compound	symmetry	theory	remark	result
TiFe3Bi3PbO12	P1	LDA	not the ground state; doubtful: the moment doesn't fit the electron count, so bands are partly filled on this k-mesh	maximum spin magnetic moment on a single atom 3.762 μB
Al5Ir2NiCo2	Cm	MACE-MPA-0 (machine-learned potential)	-	cell volume per atom 12.7 Å³ per atom